Calculated properties

r2SCAN with HSE06 band edges run on CuAu-ordered copper aluminium disulphide, substitutional Mg impurity at the Cu site, at the allowed chemical potentials that minimize its formation energy (remark: further charges may be stable) finished: defect formation energy at the valence band maximum (q = +1) = -0.46 eV, defect formation energy at the valence band maximum (q = -1) = 4.86 eV
r²SCAN run on hP12-tungsten diboride, dilute-limit Al incorporation (remark: it replaces W; with a chemical potential of -0.51 eV for the replaced atom) finished: E_sol relative to the pure solute element = 0.77 eV
r2SCAN with HSE06 band edges run on CdZn4Se5 (R3m), Zn on Cd's site, in the growth that favours it most (remark: Its formation energy is below zero at every Fermi level, so either the crystal takes up this defect in bulk, or a competing phase that would limit it isn't listed) finished: defect formation energy E^f for a mid-gap Fermi level = -0.20 eV
r2SCAN+rVV10 run on AuSb2S2 (P21/m) finished: E_form = -0.11 eV/atom
r2SCAN with HSE06 band edges run on zuktamrurite (iron diphosphide), P vacancy defect finished: (3+/2+) thermodynamic transition level above the valence band edge = 0.30 eV, (3+/2+) thermodynamic transition level below the conduction band edge = 1.27 eV, (2+/1+) thermodynamic transition level above the valence band edge = 0.65 eV, (2+/1+) thermodynamic transition level below the conduction band edge = 0.92 eV, (1+/0) thermodynamic transition level above the valence band edge = 0.88 eV, (1+/0) thermodynamic transition level below the conduction band edge = 0.69 eV
r²SCAN run on IrFe5 (Cmmm, no. 65), (010)-oriented surface, 2 Fe termination above FeIr finished: vacuum work function = 3.59 eV
r²SCAN run on IrLuSr2O6 (P2_1/c, no. 14), (001)-oriented surface, O termination above 2 Sr and, on the other side, 2 O termination above LuIr finished: mean specific surface energy = 1.29 J m-2, average of the principal surface stresses (mean of both faces, tension positive) = 0.5 N/m
r2SCAN with HSE06 band edges run on lanthanum oxytelluride (I4/mmm, no. 139), substitutional F impurity at the Te site finished: (1+/0) thermodynamic transition level above the valence band edge = 2.29 eV, (1+/0) thermodynamic transition level below the conduction band edge = 0.49 eV
r2SCAN with HSE06 band edges run on chalcopyrite Ga0.5Al0.5As, Ga-on-Al antisite, at the allowed chemical potentials that minimize its formation energy finished: defect formation energy E^f for a mid-gap Fermi level = -0.01 eV
HSE run on B4 zinc monoxide, complex formed by a substitutional Ga impurity at the Zn site and a substitutional S impurity at the O site finished: E_bind (Fermi level in the middle of the gap, isolated defects minus complex) = -0.18 eV, E_bind (Fermi level at the conduction band minimum, isolated defects minus complex) = -0.18 eV, E_bind (neutral pair from neutral constituents, isolated defects minus complex) = -0.18 eV
r2SCAN+U run on MgFe2P2O8 (P1, no. 1), neutral Mg vacancy defect, Mg-rich limit finished: net magnetic moment change Δμ = 0.0 μ_B
r2SCAN+U+rVV10 run on O1-nickel(IV) oxide (P-3m1, no. 164) finished: E_hull = 156 meV per atom, D_calc = 5.21 g/cm³
r2SCAN with HSE06 band edges run on BaMo4O16P2 (I-42m, no. 121), substitutional Y impurity at the Ba site (remark: further charges may be stable) finished: spectral width of the emission at T = 300 K (h⁺ capture, initial q = 0) = 0.61 eV
r²SCAN run on ordered Hf0.5Zr0.5O2 (Pc, no. 7), complex formed by a substitutional Al impurity at the Hf site and a substitutional Ga impurity at the Hf site, ordered alloy (remark: some electrons of Al_Hf–Ga_Hf(-4) may be the host's own; Al_Hf–Ga_Hf(-4) may not be converged) finished: metastable (3-/4-) thermodynamic transition level above the valence band edge = 4.12 eV
r2SCAN with HSE06 band edges run on alpha-quartz SiO2 (P3221), interstitial Pt, in the growth that favours it most (remark: further charges may be stable) finished: defect formation energy E^f for a mid-gap Fermi level = 5.19 eV
r²SCAN run on LaCuxAl1−xO3 (x = 0.625) (R-3c, no. 167), statistically disordered mixed crystal (remark: The cell didn't keep the structure that is given, since the atoms of one kind of site moved 0.09 Å together, so its values are those of a distorted form) finished: E_form = -2.75 eV/atom
HSE run on Lu3B5O12 (Pmna), interstitial O finished: (1-/2-) thermodynamic transition level above the valence band edge = 4.07 eV, (1-/2-) thermodynamic transition level below the conduction band edge = 3.10 eV
r²SCAN run on CuCs2F6 (I4/mmm, no. 139), (101)-oriented surface, Cs termination above 3 F finished: computed surface band gap = 0.31 eV
r²SCAN run on C11b tungsten silicide, dilute-limit Al incorporation (remark: it replaces Si; with a chemical potential of -0.46 eV for the replaced atom) finished: E_sol relative to the pure solute element = -0.50 eV
r²SCAN run on ordered In0.5Al0.5N (I-42d, no. 122), (110)-oriented surface, N termination above InAl, from the bulk band edges finished: IP = 5.83 eV
HSE run on zinc-blende InP (F-43m), Si on In's site next to a vacancy of In (remark: Si_In–v_In can rearrange into a lower defect; v_In can rearrange into a lower defect) finished: E_bind (Si_In[1+] + Vac_In[1-] -> (Si_In-Vac_In)[0], isolated defects minus complex) = 0.53 eV, E_bind (Si_In[1+] + Vac_In[2-] -> (Si_In-Vac_In)[1-], isolated defects minus complex) = 0.73 eV, E_bind (Si_In[1+] + Vac_In[3-] -> (Si_In-Vac_In)[2-], isolated defects minus complex) = 0.94 eV
r2SCAN+rVV10 run on GeSb4S7 (P2_1/m, no. 11) finished: E_form = -0.30 eV/atom
r²SCAN run on alpha-aluminum(III) oxide, complex formed by a substitutional N impurity at the O site and the Cu interstitial finished: E_bind (N_O[1+] + Cu_i[2+] -> (N_O-Cu_i)[3+], isolated defects minus complex) = 0.68 eV, E_bind (N_O[0] + Cu_i[2+] -> (N_O-Cu_i)[2+], isolated defects minus complex) = 1.11 eV, E_bind (N_O[0] + Cu_i[1+] -> (N_O-Cu_i)[1+], isolated defects minus complex) = 2.01 eV, E_bind (N_O[1-] + Cu_i[1+] -> (N_O-Cu_i)[0], isolated defects minus complex) = 1.10 eV
r2SCAN with HSE06 band edges run on Bi2NdO4Br (P4/mmm, no. 123), H interstitial (remark: 4f levels left out) finished: (1+/0) thermodynamic transition level above the valence band edge = 2.13 eV, (1+/0) thermodynamic transition level below the conduction band edge = 0.01 eV